| crystal | case | method | remark | result |
|---|---|---|---|---|
| amorphous hydrogenated silicon carbonitride (a-SiCN:H) containing 39 at.% hydrogen (Si₃₆N₂₂C₂₈H₅₄ model) | reaction Si-N + CH3OH → Si-OCH3 + H-N of one molecule with one Si-N bond, lowest found in a search over such bonds | rev-vdW-DF2 on r²SCAN+rVV10 geometries | the same calculation in r2SCAN+rVV10 missed its lab check on reaction energies; the glass is a bond-switching model | reaction energy ΔE referenced to the isolated molecule and the bare glass, negative if favorable -1.60 eV |
| surface dissociation step CoF₂* + * → CoF* + F* on Co/Si-terminated CoSi(100) | - | RPBE//rev-vdW-DF2 | this method puts whole depositions too far uphill | reaction energy with each species adsorbed separately -0.57 eV |
| amorphous SiO2 with 4.1 OH per nm² | reaction O-H* + Hf(MeCp)2Me2 → O-Hf(MeCp)2Me* + CH4 (Hf(MeCp)2Me2 = dimethylbis(methylcyclopentadienyl)hafnium), 1.45 nm² cell | HSE06-D3(BJ)//r²SCAN+rVV10 | not checked against measurements; one patch of a glass that a learned potential made; the slab has a lower form | E(adsorbed products) − E(separated reactants) -2.82 eV; reaction energy between isolated reactants and isolated products -2.63 eV; E_des of the gaseous product 0.19 eV |
| H loss from adsorbed CH₂CH to give C₂H₂* and H* on β-Mo₂N(001) with Mo/N termination | - | optB88-vdW//rev-vdW-DF2 | not checked against measurements | reaction energy with each species adsorbed separately 0.00 eV |